DFT results

According to PBEsol, SnPt2U [P63/mmc, No. 194] (+2.4% biaxial strain in the (0001) plane) has a unit cell dimension a of 4.228 Å, a unit-cell parameter c of 11.03 Å, a crystallographic density Dx of 14.53 g cm⁻³, a mean nearest-neighbor separation of 2.764 Å, a smallest first-neighbour distance of platinum of 2.724 Å and a maximum distance from Pt to its first-shell neighbors of 2.811 Å.

At the r²SCAN+D3(BJ) level, CO2 [C2/c] (remark: doubtful) shows a unit cell dimension a of 6.101 Å and a unit-cell parameter c of 5.028 Å.